When Pt$_{2}$SrZr (P4/mmm, tetragonal) is calculated with PBEsol, the formation enthalpy is -0.9 eV per atom.